First-principles data

HSE gives an O vacancy near the interface of amorphous Al2O3 on amorphous In3GaZn2O8 (6.7 Å into the amorphous In3GaZn2O8 from interface 2) (remark: one site in one model; shallow levels aren't counted; the defect moves or rebonds away from this site; a lower structure may be missing) a Fermi-level-independent charge state in the band gap of amorphous In<sub>3</sub>GaZn<sub>2</sub>O<sub>8</sub> of 2 e.